Task: estimate the r²SCAN on HSE06 geometries result for a substitutional P impurity at the Si site paired with a substitutional vanadium impurity at the Si site in 4H-SiC in P6<sub>3</sub>mc, no. 186 (4H polytype, charge +1, spin 1/2, on the quasi-cubic site of Si and the quasi-cubic site of Si, about C1 symmetry, nucleus: Si with 4 C at 1.87 to 1.89 Å, 3.15 Å from the atom with the most spin).
Answer: net spin on the atom (in its Voronoi cell) 0.011 electrons

Task: estimate the HSE06 result for the W–vacancy complex (W<sub>Hf</sub>–V<sub>O</sub>) in baddeleyite-type HfO<sub>2</sub> (charge +1, spin 1/2, on the O site with 4 Hf at a mean 2.20 Å, about C1 symmetry, nucleus: Hf with 6 O at 2.03 to 2.25 Å, 3.38 Å from the atom with the most spin).
Answer: net spin on the atom (in its Voronoi cell) -0.018 electrons, net p spin on the atom (in its PAW sphere) -0.001 electrons and net d spin on the atom (in its PAW sphere) -0.007 electrons